We ran r²SCAN+rVV10 on Be-doped antipolar orthorhombic Pbca HfO₂ with 3.12% Be on the cation sites and 1.56% charge-compensating O vacancies on the O sites (on a (111) polar-phase template at 0% epitaxial strain, in its own energetically favored orientation, one Hf₃₁BeO₆₃ quasirandom configuration) and found that its Bader charge of Be (average) is 1.76 e, its Bader charge of Hf (average) is 2.73 e and its Bader charge of O (average) is -1.37 e.